First-principles data

According to vdW-DF2, a W atom occupying a Ta lattice site in Ti3TaIn2C2 (titanium tantalum indium carbide) (#156) (1 in 4) has an electronic density of states near the Fermi level (within about 0.4 eV) of 0.387 states/eV per atom.
At the LDA level, Mg14InGa (P4/mmm) (remark: doubtful) shows an electronic density of states near the Fermi level (within about 0.4 eV) of 0.357 states/eV per atom.
According to r²SCAN, neutral Ti on the Al site in HfTi5AlC3 (hafnium titanium aluminum carbide) (#160) (40-atom cell) has an electronic density of states near the Fermi level (within about 0.4 eV) of 0.569 states/eV per atom.
According to r²SCAN, a neutral Al monovacancy (5-fold site) in Sr3Al11 intermetallic (#71) (42-atom cell) has an electronic density of states near the Fermi level (within about 0.4 eV) of 0.377 states/eV per atom.